DFT results

2H-MoS₂, carbon-rhenium pair (CS–ReMo), 2H polytype, at the measured lattice, charge -1, atom: Re with 1 C at 1.97 Å and 5 S at 2.40 to 2.41 Å, part of the defect by PBEsol ΔSCF on r²SCAN geometries (remark: such values missed their lab check, which had only other elements; the frozen core may make Re's shifts too large) -> core-level Re 4f binding-energy shift (relative to Re on Mo's site at charge +1) -1.05 eV
adlayer of iPr-amd on Al/Cu-terminated θ-CuAl2(101), 1.88 nm² cell, iPr-amd: N,N'-diisopropylacetamidinate by rev-vdW-DF2 (remark: the surface itself rearranges; at best metastable in rev-vdW-DF2; may be far too high, as forms that rebuild the surface were set aside) -> work function (2.7 per nm²) 2.75 eV, mean Bader charge per adsorbate (2.7 per nm²) -0.95 e